Calculated properties

r2SCAN+rVV10 on rev-vdW-DF2 geometries gives an ordered monolayer of the thiol C12H26S (R-SH → RS* + ½ H2, R = dodecyl) on bare Cu(100) (3.94 molecules per nm², 1 per cell) (remark: not checked against measurements; without the metal adatoms that real thiolates bind) a reaction energy per molecule relative to the uncoated surface and gas-phase molecules (negative = favorable) of -2.70 eV.
optB88-vdW//rev-vdW-DF2 gives the dissociation of adsorbed BH3 into adsorbed BH2 and H on F-precovered Ru(0001) (11.8 F atoms per nm²) (cell cross-section 1.02 nm^2) (remark: not checked against measurements) a reaction energy with each species adsorbed separately of 0.49 eV.
r2SCAN+rVV10 predicts that vanadium on W's site beside C on S's site in free-standing monolayer 2H-WS2 (remark: not checked against measurements) has a formation energy when neutral (from bcc V, graphite, bcc W and α-S) of 3.62 eV.
r2SCAN molecular dynamics predicts that one impact of a neutral 25 eV He atom on clean (100)-oriented tungsten surface (incident along the normal, on a line that passes 1.27 Å from W at the top and 1.01 Å from W 1.5 Å below the top, slab at 0 K, at the moment of the greatest force on the projectile) (remark: one trajectory, not a mean) has a force acting on the projectile of 92.1 eV/Å, a distance from the impinging particle to its closest tungsten neighbor of 1.02 Å, a vertical distance of the projectile below the host's top atom (negative above it) of 0.69 Å and a projectile kinetic energy of 0.62 eV.
LAK on r2SCAN geometries predicts that an O atom (bonded to 2 Ga and 1 Zn; 3.06 Å from the defect) at an O vacancy (charge 0; the missing O was bonded to 3 Ga; nearest metals Ga at 1.6 Å, Ga at 1.7 Å, Ga at 2.4 Å, Ga at 2.8 Å and Zn at 3.1 Å) in amorphous Ga-Zn-O with Ga:Zn = 2:1 (remark: such values missed their lab check; a learned potential made the glass; includes a lasting rearrangement of the glass; the sign means little, as η is near 1) has a ¹⁷O NMR quadrupolar coupling parameter C_Q of -4.02 MHz.
r²SCAN gives an O atom (bonded to 1 In, 2 Ga and 1 Zn; 2.94 Å from the defect) at an O vacancy holding one H (charge -1; as H on metal; the missing O was bonded to 2 In, 1 Ga and 1 Zn; nearest metals Ga at 1.9 Å, Zn at 1.9 Å, In at 2.1 Å, In at 2.3 Å and In at 3.7 Å) in amorphous In-Ga-Zn oxide (In:Ga:Zn = 3:1:2) (remark: not checked against measurements; a learned potential made the glass; metals trap two of the electrons, and in HSE06 such forms are almost never as stable as charge +1; without the cell's charged background, about 0.2 eV higher per unit of positive charge; with the core hole its sign may differ) an initial-state O 1s core-level shift (CLS) from the mean O binding energy in the defect-free film of 0.44 eV and an initial-state O 1s core-level shift (CLS) from the same atom's binding energy in the pristine structure of -0.17 eV.
r2SCAN+rVV10 predicts that a shorted capacitor of tetragonal (P4mm) BaTiO3 (001) between Pt(001) electrodes (21 cation planes thick, ending in TiO2, fcc Pt strained to fit the film, abrupt single-domain model, planes counted from the interface that the polarization points away from) (remark: not checked against measurements) has a mean net Bader charge on the cations of cation layer 7 of 2.29 e, a mean net Bader charge on the cations of cation layer 8 of 1.56 e, a mean net Bader charge on the cations of cation layer 9 of 2.29 e, a mean net Bader charge on the cations of cation layer 10 of 1.56 e, a mean net Bader charge on the cations of cation layer 11 of 2.29 e and a mean net Bader charge on the cations of cation layer 12 of 1.56 e.
PBEsol on rescaled r2SCAN geometries (VASP) gives N on P's site at the intrinsic stacking fault on (111) in GaP (F-43m) (charge 0, relative to its site in the bulk) (remark: not checked against measurements) an E_site (hexagonal stacking, 0.4 Å from the fault midplane toward the anion face) of 0.026 eV, a segregation energy in a hexagonally stacked layer 2.8 Å from the fault centre towards the cation face of 0.016 eV and an E_seg (cubic stacking, 5.9 Å from the fault midplane toward the cation face) of 0.008 eV.
r2SCAN+rVV10 predicts that a C atom (in CH3In; bonded to 3 H and In) of reacted InMe3 (split into CH3In (on Al and Ru) and 2 × CH3 (on Al and Ru)) on pristine RuAl (110) facet (at a coverage of 1.00/nm²) (remark: other products may be lower) has a C-H bond distance of 1.09 Å, a C-In bond distance of 2.15 Å and a height along the surface normal, measured from the adsorbate-free slab's topmost heavy atom of 4.3 Å.
RPBE//r2SCAN+rVV10 predicts that the reaction O-H* + (O)2GaMe* → (O)3Ga* + CH4 (later ligand exchange; following O-H* + GaMe3 → O-GaMe2* + CH4 and then O-H* + O-GaMe2* → (O)2GaMe* + CH4; the grafted Ga is bonded to two O and two OH of the surface) on hydroxyl-terminated β-Ga2O3(010), 5.8 terminal OH and 5.8 bridging OH per nm² (periodic surface cell, 1.37 nm²) (remark: r2SCAN+rVV10 missed its lab check on barriers) has a ΔE‡ of 1.49 eV and a backward barrier from the adsorbed products of 1.24 eV.
CCSD(T)//ωB97X-D3(BJ) gives the gas-phase ion-pair formation e⁻ + AsMe2(NHMe) → AsMe(NHMe)⁺ + CH3⁻ + e⁻ (remark: not checked against measurements) a thermochemical threshold Eth(0 K) of 9.08 eV.
PBE0-D3(BJ)//ωB97X-D3(BJ) gives the gas-phase dissociation GeOBr → GeBr + O (remark: not checked against measurements) a bond dissociation energy at 0 K of 4.01 eV.